1T-HfS₂, Moᵢ center by r2SCAN+rVV10 (remark: a lower state may be missing; the spin is unsure; this charge state isn't settled) => m_loc(Mo), q = +3, PAW-sphere projection 2.25 Bohr magnetons, m_loc(Mo), q = +2, PAW-sphere projection 1.73 Bohr magnetons